According to RPBE//r2SCAN+rVV10, the reaction C4H9S* + H2 → BuSH + H* at a full inhibitor layer of butanethiol (bound by BuSH → C4H9S* + ½ H2; 6.1 per nm²) on bare W(110) (1.48 nm² cell) (remark: r2SCAN+rVV10 missed its lab check on layers' densities and losses; a higher saddle may lie on the way; a lower path may exist) has a transition-state energy relative to the separated reactants of 1.42 eV and a maximum barrier from a local minimum on the reaction path of 1.68 eV.
According to r2SCAN+rVV10, the reaction O-H* + Hf(NMe2)4 → O-Hf(NMe2)3* + HNMe2 (Hf(NMe2)4 = tetrakis(dimethylamido)hafnium) at a full inhibitor layer of 1-hexyne (bound by BuCCH + OH* → C6H9* + H2O; 5.0 per nm²) on amorphous HfO2 with 6.7 OH per nm² (1.19 nm² cell) (remark: not checked against measurements; from a constrained structure, not a true saddle; one patch of a glass that a learned potential made) has a transition-state energy relative to the separated reactants of 4.61 eV, an activation barrier relative to the adsorbed state of 5.40 eV and an ETS(inhibited) − ETS(uninhibited), each at its best site of 6.67 eV.